{"formula": "Ba10InAl10Sb", "sg": "Pmm2", "xc": "PBEsol", "formation energy per atom [eV per atom]": -0.39}
{"formula": "In2Cr2O7", "sg": "R-3m", "xc": "r2SCAN", "magnetic moment per atom [μB per atom]": 0.10}
{"formula": "HfSnS2Te2", "case": "sheet, +3% uniaxial strain in its plane, at right angles to a shortest lattice vector", "xc": "PBEsol", "mean density of states in a window of roughly ±0.2 eV centred on E_F [states/eV per atom]": 0.259, "uniaxial stress (tension positive) [N/m]": 1.217}
{"formula": "demicheleite-(Br) (bismuth sulfobromide)", "case": "+3.6% [010] uniaxial strain, lateral dimensions fixed", "xc": "PBE+D3(BJ)", "remark": "doubtful", "harmonic mean of the directional hole effective masses [m₀]": 1.488}